Calculated properties

With PET-OMat-S (machine-learned potential), we obtain for BaCu2Sb2 (P4/nmm) a volume of 24.0 Å³ per atom.